Calculated properties

Q: What does DFT (PBE) give for CaNiIn4 (Cmcm)?
A: The energy of formation is -0.30 eV/atom.

Q: What does HSE06 hybrid DFT give for KGaSn2S6 (P1)?
A: The theoretical least direct gap is 3.06 eV.

Q: What does r2SCAN+rVV10 give for In2Pd3MgLi2 (Pm, #6)?
A: The volume is 16.3 Å³/atom.

Q: What does r2SCAN meta-GGA give for Eu2CN2Cl2 (C2/m, #12)?
A: The largest atomic moment is 6.78 μB, the magnetisation is 1.14 T and the lead of parallel spins over the best other order is 1 meV per magnetic atom.